Compound  Space group  System  Functional  Result
Ti$_{3}$W$_{2}$Rh  I4/mmm  I4/mmm-ordered, unlike-pair fraction 56%  GGA-PBEsol  average DOS within approximately ±0.4 eV of the Fermi level 0.864 states/eV per atom
Au6In5  C2/m  -4.5% uniaxial strain along [100], other dimensions held  HSE  average DOS within approximately ±0.4 eV of the Fermi level 0.278 states/eV per atom; strain energy 24.34 meV atom⁻¹; uniaxial stress (tension positive) -8.735 GPa